Calculated properties

At the GGA-PBEsol level, Ni<sub>2</sub>AgCuBa<sub>2</sub>F<sub>12</sub> (C2, monoclinic) shows an energy of mixing ΔE<sub>mix</sub> (reference states: BaAgNiF<sub>6</sub> and BaCuNiF<sub>6</sub>, both in space group C2) of 3.283 meV per atom.